Computed values

MnNbRu₂ [P4/mmm], substitutional rhenium on the manganese site (Re_{Mn}), 1/8 substitution by PET-OMat-S (machine-learned potential) => energy of substitution 1.01 eV
ε-FeSi, substitutional sodium on the iron site (Na_{Fe}), 1/16 substitution by r²SCAN (remark: doubtful: the cells may be in different spin or electronic states, so their differences needn't come from the stated change) => energy of substitution 3.27 eV
LaRu4B4 [P42/n], Ca substituting for La, 1 in 4 by MACE-MPA-0 (machine-learned potential) => energy of substitution 0.89 eV
SrIr2In2 [I4/mmm], Cd substituting for In, 1 in 10 by PET-OMat-S (machine-learned potential) => energy of substitution 0.49 eV
α-Cu3V2O8, B substituting for Cu (5-fold site), 1 in 6 by PBEsol (remark: doubtful) => energy of substitution -3.65 eV
BaCu₃InS₄ [Ama2], substitutional zinc on the indium site (Zn_{In}), 1/4 substitution by r²SCAN => energy of substitution 0.09 eV
IrMgNi₂O₆ [R3], substitutional platinum on the nickel site (Pt_{Ni}) (site 1 of 2), 1/8 substitution by GAM (remark: doubtful: it includes the strain energy of another functional's geometry) => energy of substitution 0.93 eV
TiTaCr4 [F-43m], Nb substituting for Ti, 1 in 4 by LDA => energy of substitution 0.38 eV
Mg7In [Fm-3m], Ga substituting for In, 1 in 8 by optB88-vdW (remark: doubtful: it includes the strain energy of another functional's geometry) => energy of substitution 0.02 eV
CuSi₃Sr [I4mm], substitutional germanium on the silicon site (Ge_{Si}) (5-fold site), 1/27 substitution by HSE06 => energy of substitution 0.02 eV
chalcopyrite As₂CdSi, substitutional gold on the cadmium site (Au_{Cd}), 1/10 substitution by r²SCAN => energy of substitution 1.15 eV
FeMoRh₁₄ [P4/mmm], substitutional nickel on the rhodium site (Ni_{Rh}) (site 2 of 5), 1/28 substitution by PET-OMat-S (machine-learned potential) => energy of substitution -0.14 eV
Ag₄Ca₂Ga₃Zn [C222], substitutional germanium on the gallium site (Ge_{Ga}) (4-fold site), 1/9 substitution by MACE-MPA-0 (machine-learned potential) => energy of substitution 0.18 eV
In6P2As3Sb [P-4m2], Se substituting for Sb, 1 in 4 by HSE06 => energy of substitution -0.21 eV
Sc₅Si₃ [P6₃/mcm], substitutional lutetium on the scandium site (Lu_{Sc}) (15-fold site), 1/30 substitution by r²SCAN => energy of substitution 0.08 eV
GaAl2Te3 [C2/m], Si substituting for Al (next to 1 Al and 3 Te), 1 in 12 by r²SCAN+D3(BJ) (remark: doubtful) => energy of substitution 1.96 eV